Calculated properties

Compound & Case & Functional & Remark & Result \\
\hline
aluminum replacing hafnium paired with a vacancy of oxygen at the 180-degree domain wall on (010) in polar orthorhombic (Pca21) HfO2 & wall without tetragonal-mode reversal or polar-layer shift, moving with O kept inside its metal tetrahedron, one q = +1 complex per 53 Å² of wall, located at (0, 0, 0) and (-0.25, -0.25, -0.25) in the non-polar parent cell, 3-fold O site & r2SCAN+rVV10 & not checked against measurements & barrier for the same area of wall without the defect 0.264 eV \\
a free-standing (100) film of 6 cation layers cut from rutile (P42/mnm) SnO2 & at +2% biaxial strain, bare & one-shot HSE06 on r2SCAN+rVV10 orbitals and geometries & not checked against measurements & surface energy (mean of both faces, relative to the equally strained crystal) 1.4 J/m²; energy relative to the bulk rutile (P42/mnm) phase without strain 480.7 meV per cation; energy of the equally strained crystal that it was cut from relative to the bulk rutile (P42/mnm) phase without strain 36.3 meV per cation \\
clean C54-TiSi2(001) slab & surface Ti atom (bonded to 8 Si, and to F of the adsorbate; 0.1 Å above the adsorbate-free surface's top heavy atom) beside intact adsorbed WF6, adsorbed at an areal density of 0.64/nm² & r2SCAN+rVV10 & the thin slab distorts; the surface is metastable, as it has a lower form; at best metastable, as a reacted form is lower & shortest bond length Ti-Si 2.57 Å; longest bond length Ti-Si 2.94 Å; bond length Ti-F (to the adsorbate) 1.94 Å \\
aqueous [AuBr4]⁻ & square planar, singlet & ωB97M-V/SMD//B3LYP-D4 with 12 explicit outer waters & - & total intrinsic atomic orbital charge on the outer waters -0.13 e \\